{"compound": "low-density a-InGaZnO4 (ρ = 5.24 g/cm³)", "system": "Ga atom (bonded to 4 O; 3.88 Å from the defect) at an O vacancy holding one H (charge +1; as H on metal; the missing O was bonded to 2 In, 1 Ga and 1 Zn; nearest metals Ga at 1.8 Å, Zn at 2.0 Å, In at 2.5 Å, In at 3.1 Å and In at 3.7 Å)", "method": "DFT (r2SCAN)", "remark": "not checked against measurements; a learned potential made the glass; without the cell's charged background, about 0.2 eV higher per unit of positive charge; with the core hole its sign may differ", "initial-state Ga 1s binding-energy shift (relative to its element's mean in the defect-free film) [eV]": -0.32, "initial-state Ga 1s binding-energy shift (relative to the same atom without the defect) [eV]": -0.53}